DFT results

the reaction MoF6* → MoF5* + F* on Mo(321) precovered with 5.4 Si per nm², 1.11 nm² cell; rev-vdW-DF2 (remark: this method missed its lab check on clean surfaces' barriers; further bonds break past the saddle); transition-state energy relative to the adsorbed reactant: 0.36 eV; transition-state energy referenced to the vapor-phase reactant: -1.65 eV
breakdown of CH3OH* into CH3* and OH* on an Ru(0001) surface carrying a preadsorbed Cl layer of 5.9 atoms per nm², 1.02 nm² cell; r2SCAN+rVV10//rev-vdW-DF2 (remark: the same calculation in rev-vdW-DF2 missed its lab check on clean surfaces' barriers); transition-state energy relative to the adsorbed reactant: 2.19 eV; activation barrier for the back reaction starting from separately adsorbed products: 2.17 eV; transition-state energy referenced to the vapor-phase reactant: 1.12 eV; transition-state destabilization relative to the clean surface, both energies referenced to the gas (positive = less stable): 0.21 eV
reaction Ir(CH2CH)(C2H4)(acac)* → Ir(C2H4)(acac)* + CH2CH* on Ir(100), acac: acetylacetonate; rev-vdW-DF2 (remark: this method missed its lab check); transition-state energy relative to the adsorbed reactant: 0.84 eV
the reaction Al(Me-amd)(CH3)2* → Al(Me-amd)(CH3)* + CH3* on Al/Ru-terminated RuAl(110), Me-amd: N,N'-dimethylacetamidinate; r2SCAN+rVV10//rev-vdW-DF2 (remark: the same calculation in rev-vdW-DF2 missed its lab check; the slab's lower magnetic state isn't used); transition-state energy relative to the adsorbed reactant: 0.29 eV; transition-state energy referenced to the vapor-phase reactant: -2.18 eV
reaction AlH2(N(CH3)2)* → AlH2* + N(CH3)2* on Al/Cu-terminated η2-CuAl(001) (axes b < c < a); rev-vdW-DF2 (remark: this method missed its lab check); transition-state energy relative to the adsorbed reactant: 1.07 eV; transition-state energy referenced to the vapor-phase reactant: -1.52 eV
reaction SiCH3* → CH3* + Si* on Co/Si-terminated CoSi(100) precovered with 6.8 N per nm², 1.17 nm² cell; RPBE//rev-vdW-DF2 (remark: the surface itself rearranges; the layer rearranges into a lower form than its reference; the layer has a lower arrangement that the search missed; counts from the reactant's rearranged layer; may include a further rebuilding of the surface); transition-state energy relative to the adsorbed reactant: 1.14 eV
reaction Si3H8* → SiH3SiHSiH3* + H* on Si-terminated MnP-type RhSi(011) (axes b < a < c) precovered with 4.4 PF3 per nm², 1.58 nm² cell; rev-vdW-DF2 (remark: this method missed its lab check on clean surfaces' barriers; it may split as it lands); transition-state energy relative to the adsorbed reactant: 0.52 eV
the reaction Ta(CH3O)4(NH3)* → Ta(CH3O)4* + NH3* on N-terminated ε-TaN(10-11); rev-vdW-DF2 (remark: this method missed its lab check); transition-state energy relative to the adsorbed reactant: 0.66 eV